First-principles data

When NEt3 adsorbed on bare Cu2O(111) (molecular adsorption, coverage 0.81 nm⁻²) is calculated with r2SCAN+rVV10, the energy cost of deforming the surface to its adsorbed geometry is 0.69 eV, the adsorbate deformation energy is 0.20 eV, the interaction energy between the distorted adsorbate and distorted surface is -2.69 eV and the dispersion component of the adsorption energy from the nonlocal correlation functional is -0.56 eV.

We ran r2SCAN+rVV10 on H₂O adsorbed on GaN(0001) with 3/4 ML Cl (three Cl per four top Ga atoms) (molecular adsorption, coverage 0.95 nm⁻²) (remark: distant slab atoms move, so it may depend on the cell's size; the slab has an unscreened polarization field) and found that its energy cost of deforming the surface to its adsorbed geometry is 0.83 eV, its adsorbate deformation energy is 0.08 eV, its interaction energy between the distorted adsorbate and distorted surface is -1.95 eV, its dispersion component of the adsorption energy from the nonlocal correlation functional is -0.13 eV, its change in zero-point vibrational energy on adsorption is 0.10 eV and its maximum harmonic frequency of the adsorbate is 3283 cm⁻¹.

We ran r2SCAN+rVV10 on SiH2(NMe2)2 adsorbed on β-Si3N4(0001) with 6.0 NH2 and 6.0 NH per nm² (coverage 0.67 per nm², intact) and found that its energy cost of deforming the surface to its adsorbed geometry is 0.01 eV, its adsorbate deformation energy is 0.04 eV, its interaction energy between the distorted adsorbate and distorted surface is -0.60 eV and its dispersion component of the adsorption energy from the nonlocal correlation functional is -0.40 eV.

When Zr(NEtMe)4 adsorbed on bare MgO(100) (molecular adsorption, coverage 0.71 nm⁻²) is calculated with r2SCAN+rVV10, the energy cost of deforming the surface to its adsorbed geometry is 0.73 eV, the adsorbate deformation energy is 1.37 eV, the interaction energy between the distorted adsorbate and distorted surface is -3.91 eV and the dispersion component of the adsorption energy from the nonlocal correlation functional is -1.06 eV.

We ran r2SCAN+rVV10 on cyclohexene adsorbed on bare Cu(111) (molecular adsorption, coverage 1.14 nm⁻²) and found that its energy cost of deforming the surface to its adsorbed geometry is 0.08 eV, its adsorbate deformation energy is 0.07 eV, its interaction energy between the distorted adsorbate and distorted surface is -0.95 eV and its dispersion component of the adsorption energy from the nonlocal correlation functional is -0.50 eV.

We ran r2SCAN+rVV10 on acetone adsorbed on bare cubic TaN(100), distorted (molecular adsorption, coverage 0.65 nm⁻²) (remark: the thin slab distorts; the surface is metastable, as it has a lower form) and found that its energy cost of deforming the surface to its adsorbed geometry is 0.94 eV, its adsorbate deformation energy is 3.24 eV, its interaction energy between the distorted adsorbate and distorted surface is -6.56 eV and its dispersion component of the adsorption energy from the nonlocal correlation functional is -0.39 eV.

When acetic acid adsorbed on bare bixbyite Y2O3(111) (molecular adsorption, coverage 0.52 nm⁻²) is calculated with r2SCAN+rVV10 (remark: at best metastable, as a reacted form is lower in r2SCAN+rVV10), the energy cost of deforming the surface to its adsorbed geometry is 0.71 eV, the adsorbate deformation energy is 2.73 eV, the interaction energy between the distorted adsorbate and distorted surface is -5.05 eV and the dispersion component of the adsorption energy from the nonlocal correlation functional is -0.28 eV.

We ran r2SCAN+rVV10 on Si(nPr)(OMe)3 adsorbed on bare β-Mo2N(001) (coverage 0.69 per nm², intact) (remark: the surface is metastable, as it has a lower form) and found that its energy cost of deforming the surface to its adsorbed geometry is 0.33 eV, its adsorbate deformation energy is 3.76 eV, its interaction energy between the distorted adsorbate and distorted surface is -6.60 eV and its dispersion component of the adsorption energy from the nonlocal correlation functional is -1.00 eV.

When SiMe3(NHSiMe3) adsorbed on α-quartz SiO2(0001) with 9.7 geminal silanols per nm² (molecular adsorption, coverage 0.70 nm⁻²) is calculated with r2SCAN+rVV10, the energy cost of deforming the surface to its adsorbed geometry is 0.32 eV, the adsorbate deformation energy is 0.11 eV, the interaction energy between the distorted adsorbate and distorted surface is -1.19 eV and the dispersion component of the adsorption energy from the nonlocal correlation functional is -0.45 eV.

We ran r2SCAN+rVV10 on HNMe2 adsorbed on 4H-SiC(0001), with one OH on each top Si atom (molecular adsorption, coverage 1.02 nm⁻²) (remark: an idealized termination) and found that its energy cost of deforming the surface to its adsorbed geometry is 0.48 eV, its adsorbate deformation energy is 0.01 eV, its interaction energy between the distorted adsorbate and distorted surface is -1.14 eV and its dispersion component of the adsorption energy from the nonlocal correlation functional is -0.23 eV.

When Si₂Cl₆ adsorbed on H-terminated Si(111), with one H on each top Si atom (molecular adsorption, coverage 0.87 nm⁻²) is calculated with r2SCAN+rVV10, the energy cost of deforming the surface to its adsorbed geometry is 0.00 eV, the adsorbate deformation energy is 0.00 eV, the interaction energy between the distorted adsorbate and distorted surface is -0.31 eV and the dispersion component of the adsorption energy from the nonlocal correlation functional is -0.28 eV.

We ran r2SCAN+rVV10 on Hf(NEtMe)4 adsorbed on hydroxylated monoclinic ZrO2(-111), with 4.5 bridging OH per nm² (molecular adsorption, coverage 0.75 nm⁻²) (remark: at best metastable, as a reacted form is lower in r2SCAN+rVV10; a bond of the surface opens) and found that its energy cost of deforming the surface to its adsorbed geometry is 1.35 eV, its adsorbate deformation energy is 3.03 eV, its interaction energy between the distorted adsorbate and distorted surface is -6.48 eV and its dispersion component of the adsorption energy from the nonlocal correlation functional is -1.27 eV.

When N₂/RuAl(110), clean surface (molecular adsorption, coverage 1.00 nm⁻²) is calculated with r2SCAN+rVV10, the energy cost of deforming the surface to its adsorbed geometry is 0.09 eV, the adsorbate deformation energy is 0.03 eV, the interaction energy between the distorted adsorbate and distorted surface is -1.11 eV, the dispersion component of the adsorption energy from the nonlocal correlation functional is -0.13 eV, the change in zero-point vibrational energy on adsorption is 0.06 eV and the maximum harmonic frequency of the adsorbate is 2205 cm⁻¹.

We ran r2SCAN+rVV10 on dicobalt hexacarbonyl tert-butylacetylene adsorbed on bare α-Al2O3(0001) (molecular adsorption, coverage 0.73 nm⁻²) (remark: a bond of the surface opens) and found that its energy cost of deforming the surface to its adsorbed geometry is 2.88 eV, its adsorbate deformation energy is 1.85 eV, its interaction energy between the distorted adsorbate and distorted surface is -6.91 eV and its dispersion component of the adsorption energy from the nonlocal correlation functional is -0.84 eV.

We ran r2SCAN+rVV10 on BH3 adsorbed on bare Ir(111) (coverage 0.98 per nm², intact) (remark: at best metastable, as a reacted form is lower in r2SCAN+rVV10) and found that its energy cost of deforming the surface to its adsorbed geometry is 0.25 eV, its adsorbate deformation energy is 1.37 eV, its interaction energy between the distorted adsorbate and distorted surface is -4.57 eV, its dispersion component of the adsorption energy from the nonlocal correlation functional is -0.23 eV, its change in zero-point vibrational energy on adsorption is -0.01 eV and its maximum harmonic frequency of the adsorbate is 1837 cm⁻¹.

When atomic Br adsorbed on bare NiSi(010), in the setting Pnma, whose b is the shortest axis (coverage 0.89 per nm²) is calculated with r2SCAN+rVV10 (remark: the thin slab distorts; the surface is metastable, as it has a lower form), the energy cost of deforming the surface to its adsorbed geometry is 0.05 eV, the interaction energy between the distorted adsorbate and distorted surface is -3.46 eV, the dispersion component of the adsorption energy from the nonlocal correlation functional is -0.16 eV, the change in zero-point vibrational energy on adsorption is 0.02 eV and the maximum harmonic frequency of the adsorbate is 416 cm⁻¹.